TiTaSe₄ in P2/m
functional: r2SCAN+D4
exfoliation energy: 18.0 meV/Å²

BeGaAlTe₄ in I4̄
functional: HSE06
energy of formation: -0.50 eV/atom

chalcopyrite-type zinc silicon phosphide, temperature: 300, mass of: Si, mass: 118.7
functional: Boltzmann equation in r2SCAN+rVV10, with Si's mass set to 118.7
share of the lattice thermal conductivity that is tunnelling between modes at 300 K by the Boltzmann equation in r2SCAN, with one element's mass changed: 0.62 %
share of the heat-carrying phonons' scattering that is by four-phonon collisions at 300 K by the Boltzmann equation in r2SCAN, with one element's mass changed: 9.4 %
free path beyond which half of the heat is carried at 300 K by the Boltzmann equation in r2SCAN, with one element's mass changed: 562.3 nm
lattice thermal conductivity along a at 300 K by the Boltzmann equation in r2SCAN, with one element's mass changed: 48.93 W/(m K)
lattice thermal conductivity along b at 300 K by the Boltzmann equation in r2SCAN, with one element's mass changed: 48.93 W/(m K)
lattice thermal conductivity along c at 300 K by the Boltzmann equation in r2SCAN, with one element's mass changed: 53.06 W/(m K)

tricalcium uranate in R3̄
functional: r2SCAN
net moment: 0.00 μB/atom